{"formula": "orthorhombic cesium strontium iodide (CsSrI3)", "sg": "Cmcm", "xc": "DFT (r2SCAN)", "remark": "without LO-TO splitting", "top optical phonon [cm⁻¹]": 130}
{"formula": "orthorhombic K3FeMo2O9", "sg": "Cmcm", "xc": "hybrid DFT (HSE06)", "calculated least direct gap [eV]": 3.24}
{"formula": "orthorhombic calcium carbonate (CaCO3)", "sg": "Pnma", "xc": "DFT (r2SCAN)", "density [g/cm³]": 3.22, "energy above competing phases [meV/atom]": 282, "cohesive energy [eV/atom]": 5.80, "expt.": "density = 2.95 g/cm³ (aragonite); CaCO3 (R-3c): cohesive energy = 2849.3 kJ/mol, or 5.9062 eV per atom (298.15 K, enthalpy of atomisation at 298 K)"}
{"formula": "rhombohedral LuScVFe3(10-17) slab", "sg": "R3m", "xc": "DFT (r2SCAN)", "surface energy [J/m²]": 2.09}
{"formula": "Ir3B", "sg": "R-3c", "case": "(0001) surface", "xc": "DFT (r2SCAN)", "surface energy [J/m²]": 2.02}
{"formula": "Ba3RhSe5", "sg": "C2/m", "xc": "DFT (r2SCAN)", "density [g/cm³]": 5.47, "energy above competing phases [meV/atom]": 76, "cohesive energy [eV/atom]": 4.38, "states at Fermi level [per eV per atom]": 0.28}
{"formula": "monoclinic La2CuFeO6", "sg": "P2_1/c", "xc": "hybrid DFT (HSE06)", "largest atomic moment [μB]": 3.87, "magnetisation [T]": 0.30}
{"formula": "rhombohedral MgMn3Ni3Rh", "sg": "R-3m", "xc": "DFT (r2SCAN)", "energy of formation [eV per atom]": -0.31}